## MgGaAl3 in P21/m, no. 11
r2SCAN results
mean Bader charge (Mg): 1.55 e
mean Bader charge (Ga): -1.69 e
mean Bader charge (Al): 0.05 e

## Sc2ZrRh3Si3 in Amm2, no. 38
r2SCAN results
mean Bader charge (Sc): 1.59 e
mean Bader charge (Zr): 1.64 e
mean Bader charge (Rh): -1.05 e
mean Bader charge (Si): -0.56 e

## CuRe2O8 in P-1, no. 2
r²SCAN+U+rVV10 results
mean Bader charge (Cu): 1.40 e
mean Bader charge (Re): 2.96 e
mean Bader charge (O): -0.92 e

## CeCu3Mn4O12 in Im-3, no. 204
r²SCAN+U results
mean Bader charge (Ce): 2.37 e
mean Bader charge (Cu): 1.19 e
mean Bader charge (Mn): 1.92 e
mean Bader charge (O): -1.14 e

## LaRhIn3 in Pnma
r2SCAN results
mean Bader charge (La): 1.41 e
mean Bader charge (Rh): -1.11 e
mean Bader charge (In): -0.10 e

## CuNpO2(TeO3)2 in P-1, no. 2
r²SCAN+U+rVV10 results
mean Bader charge (Cu): 1.27 e
mean Bader charge (Np): 2.89 e
mean Bader charge (Te): 2.44 e
mean Bader charge (O): -1.13 e

## CaMnOSe in Pca21, no. 29
r2SCAN results
mean Bader charge (Ca): 1.52 e
mean Bader charge (Mn): 1.34 e
mean Bader charge (O): -1.42 e
mean Bader charge (Se): -1.44 e

## C16H22STi in P-1, no. 2
r²SCAN+rVV10 results
mean Bader charge (Ti): 1.85 e
mean Bader charge (C): -0.14 e
mean Bader charge (H): 0.04 e
mean Bader charge (S): -0.47 e

## Pb2GeF8 in C2/m, no. 12
r2SCAN results
mean Bader charge (Pb): 1.66 e
mean Bader charge (Ge): 2.81 e
mean Bader charge (F): -0.77 e

## Fe2As3Se in Pm, no. 6
r2SCAN results
mean Bader charge (Fe): 0.42 e
mean Bader charge (As): -0.15 e
mean Bader charge (Se): -0.40 e

## C9H18N4O5 in P21, no. 4
r²SCAN+rVV10 results
mean Bader charge (C): 0.65 e
mean Bader charge (H): 0.32 e
mean Bader charge (O): -1.28 e
mean Bader charge (N): -1.29 e

## Sc5Ir2In4 in Pbam, no. 55
r2SCAN results
mean Bader charge (Sc): 1.49 e
mean Bader charge (Ir): -2.00 e
mean Bader charge (In): -0.86 e